r²SCAN gives orthorhombic Ti6Fe5 (Immm, no. 71) an interband contribution to ε2 at 0.5 eV of 15, an interband contribution to ε2 at 0.75 eV of 12, an interband contribution to ε2 at 1 eV of 15, an interband contribution to ε2 at 1.25 eV of 21, an interband contribution to ε2 at 1.5 eV of 27 and an interband contribution to ε2 at 2 eV of 33.